DFT results

[r²SCAN+rVV10//rev-vdW-DF2] reaction Rh(CH2CHCHCH2)(Cp)* → Rh(CH2CHCHCH2)* + (Cp)* on Rh(100) (remark: the same calculation in rev-vdW-DF2 missed its lab check; it probably has a faster way to split): energy of the activated complex relative to the reactant in the gas phase = -3.91 eV
[r²SCAN+rVV10//rev-vdW-DF2] splitting of Mo(CH2CHCH2)4* into Mo(CH2CHCH2)3* and CH2CHCH2* on the (110) face of molybdenum with preadsorbed hydrogen at 11.4 × 10¹⁴ cm⁻², surface cell area 1.75 nm² (remark: the same calculation in rev-vdW-DF2 missed its lab check on clean surfaces' barriers; any barrier to entering the layer is left out): energy of the activated complex relative to the reactant in the gas phase = -0.96 eV
[RPBE//rev-vdW-DF2] decomposition of surface-bound CH3OH to surface-bound CH2OH and H on Ru(0001) with 11.8 coadsorbed F atoms per nm², surface cell area 1.02 nm² (remark: the barrier may be too high, as the path starts above the reactants' lowest state; any barrier to entering the layer is left out): energy of the activated complex relative to the reactant in the gas phase = 1.14 eV
[RPBE//rev-vdW-DF2] reaction Ir(C2H4)2(Cp)* → Ir(C2H4)2* + (Cp)* on Ir(111) precovered with 7.4 O per nm², surface cell area 1.61 nm² (remark: the barrier may be far too high, as the path may not begin at the reactant's lowest pose; any barrier to entering the layer is left out; DFT didn't follow the whole path): energy of the activated complex relative to the reactant in the gas phase = 1.86 eV